{"compound": "C19H15ClN2O", "space_group": "P-1", "method": "r2SCAN+rVV10", "magnitude of the Cl quadrupole coupling constant [MHz]": 69.2, "highest pure quadrupole resonance frequency of chlorine [MHz]": 34.6}
{"compound": "F9Li2Rb3V", "space_group": "C2/m", "method": "r2SCAN+U", "magnitude of the V quadrupole coupling constant [MHz]": 14.1, "highest pure quadrupole resonance frequency of vanadium [MHz]": 3.02}
{"compound": "BiCrTe2", "space_group": "R-3m", "method": "r2SCAN+rVV10", "magnitude of the Cr quadrupole coupling constant [MHz]": 3.16, "highest pure quadrupole resonance frequency of chromium [MHz]": 1.58, "V_zz at the Te nucleus [×10²¹ V/m²]": 10.1, "EFG asymmetry parameter η at the Te site": 0.00}
{"compound": "Li2CaTa2O7", "space_group": "I4/mmm", "method": "r2SCAN", "magnitude of the Ca quadrupole coupling constant [MHz]": 0.119, "highest pure quadrupole resonance frequency of calcium [MHz]": 0.025, "V_zz at the Ta nucleus [×10²¹ V/m²]": -13.6, "EFG asymmetry parameter η at the Ta site": 0.00, "magnitude of the Ta quadrupole coupling constant [MHz]": 1039, "highest pure quadrupole resonance frequency of tantalum [MHz]": 223}
{"compound": "Zr2AuGa", "space_group": "P4/mmm", "method": "r2SCAN", "magnitude of the Ga quadrupole coupling constant [MHz]": 38.6, "highest pure quadrupole resonance frequency of gallium [MHz]": 19.3}
{"compound": "I6K2O18Ti", "space_group": "R-3", "method": "r2SCAN", "magnitude of the Ti quadrupole coupling constant [MHz]": 1.65, "highest pure quadrupole resonance frequency of titanium [MHz]": 0.355, "V_zz at the I nucleus [×10²¹ V/m²]": -57.1, "EFG asymmetry parameter η at the I site": 0.37, "magnitude of the I quadrupole coupling constant [MHz]": 949, "highest pure quadrupole resonance frequency of iodine [MHz]": 277}
{"compound": "Mn3TaV2", "space_group": "P4/mmm", "method": "r2SCAN", "magnitude of the V quadrupole coupling constant [MHz]": 0.750, "highest pure quadrupole resonance frequency of vanadium [MHz]": 0.161}
{"compound": "NbS6Ti3", "space_group": "R-3", "method": "r2SCAN", "magnitude of the S quadrupole coupling constant [MHz]": 2.34, "highest pure quadrupole resonance frequency of sulfur [MHz]": 1.29}
{"compound": "Co14CrNi", "space_group": "P4/mmm", "method": "r2SCAN", "magnitude of the Ni quadrupole coupling constant [MHz]": 3.44, "highest pure quadrupole resonance frequency of nickel [MHz]": 1.72}
{"compound": "Co3MnSc2", "space_group": "P63/mmc", "method": "r2SCAN", "magnitude of the Mn quadrupole coupling constant [MHz]": 44.7, "highest pure quadrupole resonance frequency of manganese [MHz]": 13.4, "V_zz at the Co nucleus [×10²¹ V/m²]": 2.60, "EFG asymmetry parameter η at the Co site": 0.55, "magnitude of the Co quadrupole coupling constant [MHz]": 26.4, "highest pure quadrupole resonance frequency of cobalt [MHz]": 5.49}
{"compound": "BaMnO8P2", "space_group": "C2/m", "method": "r2SCAN+U", "magnitude of the Mn quadrupole coupling constant [MHz]": 19.0, "highest pure quadrupole resonance frequency of manganese [MHz]": 5.64, "V_zz at the P nucleus [×10²¹ V/m²]": -2.38, "EFG asymmetry parameter η at the P site": 0.14}
{"compound": "La2Mn3O9Sr", "space_group": "P-3c1", "method": "r2SCAN+U", "magnitude of the La quadrupole coupling constant [MHz]": 16.7, "highest pure quadrupole resonance frequency of lanthanum [MHz]": 3.58}
{"compound": "MgScZn2", "space_group": "Cmcm", "method": "r2SCAN", "magnitude of the Mg quadrupole coupling constant [MHz]": 5.16, "highest pure quadrupole resonance frequency of magnesium [MHz]": 1.53, "V_zz at the Zn nucleus [×10²¹ V/m²]": -3.47, "EFG asymmetry parameter η at the Zn site": 0.56, "magnitude of the Zn quadrupole coupling constant [MHz]": 10.2, "highest pure quadrupole resonance frequency of zinc [MHz]": 2.91}
{"compound": "BrCl2LiMg", "space_group": "P21/m", "method": "r2SCAN+rVV10", "magnitude of the Mg quadrupole coupling constant [MHz]": 2.30, "highest pure quadrupole resonance frequency of magnesium [MHz]": 0.643, "V_zz at the Br nucleus [×10²¹ V/m²]": -10.2, "EFG asymmetry parameter η at the Br site": 0.07, "magnitude of the Br quadrupole coupling constant [MHz]": 75.8, "highest pure quadrupole resonance frequency of bromine [MHz]": 37.9}
{"compound": "C12H15ClN2OS", "space_group": "P-1", "method": "r2SCAN+rVV10", "magnitude of the S quadrupole coupling constant [MHz]": 34.4, "highest pure quadrupole resonance frequency of sulfur [MHz]": 19.3, "V_zz at the Cl nucleus [×10²¹ V/m²]": 34.8, "EFG asymmetry parameter η at the Cl site": 0.14, "magnitude of the Cl quadrupole coupling constant [MHz]": 68.8, "highest pure quadrupole resonance frequency of chlorine [MHz]": 34.5}
{"compound": "ordered Rb1.5K0.5ThSe3", "space_group": "C2/m", "method": "r2SCAN+rVV10", "magnitude of the Th quadrupole coupling constant [MHz]": 1090, "highest pure quadrupole resonance frequency of thorium [MHz]": 309}